DFT results

| Crystal | Functional | Result |
|---|---|---|
| TiO2(100) (P42/mnm)/cubic HfO2(110) interface, lattice match 3 | r2SCAN+rVV10 with HSE06 band edges | VBM of TiO2 relative to HfO2 0.229 eV; CBM of TiO2 relative to HfO2 -1.83 eV |
| cubic NaBr(100)/orthorhombic CsPbBr3(010) interface | r2SCAN+rVV10 with HSE06 band edges | VBM of NaBr relative to CsPbBr3 -1.50 eV; CBM of NaBr relative to CsPbBr3 2.17 eV |
| orthorhombic V2MoO8(010)/tetragonal Rb2HgO2(101) interface | r2SCAN+rVV10 with HSE06 band edges | VBM of V2MoO8 relative to Rb2HgO2 -1.15 eV; CBM of V2MoO8 relative to Rb2HgO2 -2.59 eV |
| tetragonal MgSb2O6(100)/cubic GaN(100) interface, lattice match 2 | r2SCAN+rVV10 with HSE06 band edges | VBM of MgSb2O6 relative to GaN -1.07 eV; CBM of MgSb2O6 relative to GaN -0.801 eV |
| trigonal Si3N4(10-10)/cubic ZnS(110) interface | r2SCAN+rVV10 with HSE06 band edges | VBM of Si3N4 relative to ZnS -0.496 eV; CBM of Si3N4 relative to ZnS 2.24 eV |
| cubic CaSe(100)/rhombohedral Bi2Se3(0001) interface | r2SCAN+rVV10 with HSE06 band edges | VBM of CaSe relative to Bi2Se3 0.572 eV; CBM of CaSe relative to Bi2Se3 3.20 eV |
| cubic SrS(100)/cubic SrZrO3(100) interface, lattice match 3 | r2SCAN+rVV10 with HSE06 band edges | VBM of SrS relative to SrZrO3 0.951 eV; CBM of SrS relative to SrZrO3 -0.481 eV |
| 4H SiC(11-20)/monoclinic AlGa3N4(010) [wurtzite (11-20)] interface | r2SCAN+rVV10 with HSE06 band edges | VBM of SiC relative to AlGa3N4 1.13 eV; CBM of SiC relative to AlGa3N4 0.541 eV |
| P63mc ZnO(10-10) on Pna21 MgSiN2(100) | r2SCAN+rVV10 with HSE06 band edges | VBM of ZnO relative to MgSiN2 -0.687 eV; CBM of ZnO relative to MgSiN2 -3.75 eV |
| monoclinic ZnWO4(110)/tetragonal CuBS2(101) interface | r2SCAN+rVV10 with HSE06 band edges | VBM of ZnWO4 relative to CuBS2 -2.98 eV; CBM of ZnWO4 relative to CuBS2 -1.37 eV |
| cubic GaN(110)/tetragonal Si3Ge(112) [diamond structure (110)] interface | r2SCAN+rVV10 with HSE06 band edges | VBM of GaN relative to Si3Ge -2.16 eV; CBM of GaN relative to Si3Ge 0.0152 eV |
| F-43m ZnS(100) on F-43m AlP(100), fit 2 | r2SCAN+rVV10 with HSE06 band edges | VBM of ZnS relative to AlP -0.198 eV; CBM of ZnS relative to AlP 0.940 eV |
| Cmcm CaSO4(001) on F-43m GaP(110) | r2SCAN+rVV10 with HSE06 band edges | VBM of CaSO4 relative to GaP -2.94 eV; CBM of CaSO4 relative to GaP 3.06 eV |
| orthorhombic AlGaN2(100) [wurtzite (11-20)]/orthorhombic RbO(011) interface | r2SCAN+rVV10 with HSE06 band edges | VBM of AlGaN2 relative to RbO -2.01 eV; CBM of AlGaN2 relative to RbO -1.12 eV |
| tetragonal SrZnF4(001)/tetragonal Ba2OTe(001) interface | r2SCAN+rVV10 with HSE06 band edges | VBM of SrZnF4 relative to Ba2OTe -5.36 eV; CBM of SrZnF4 relative to Ba2OTe -0.119 eV |
| cubic Li3Sb(110)/cubic YPtSb(110) interface | r2SCAN+rVV10 with HSE06 band edges | VBM of Li3Sb relative to YPtSb -0.540 eV; CBM of Li3Sb relative to YPtSb -0.154 eV |